We ran r2SCAN with spin-orbit coupling, by independent particles and with the shift to HSE06's gap, at 589 nm on Ta2Hg3O2F8 in No. 1 (gap: HSE06, wavelength: 589, thickness: 500) and found that its refractive index at 589 nm, if that lies below the direct gap with spin-orbit coupling is 2.62 and its birefringence at 589 nm, if that lies below the direct gap with spin-orbit coupling is 1.86.

When HgAsO3 in No. 162 (gap: HSE06, wavelength: 589, thickness: 500) is calculated with r2SCAN with spin-orbit coupling, by independent particles and with the shift to HSE06's gap, at 589 nm, the refractive index at 589 nm, if that lies below the direct gap with spin-orbit coupling is 2.09 and the birefringence at 589 nm, if that lies below the direct gap with spin-orbit coupling is 0.338.